Calculated properties

YVGe (100) surface (space group P4/nmm, no. 129), 9.6 Å thick film; r²SCAN (remark: doubtful); workfunction 3.57 eV
Cs2PtF6 (space group P-3m1), (11-20) surface, 9.3 Å film; TASK; EA 3.36 eV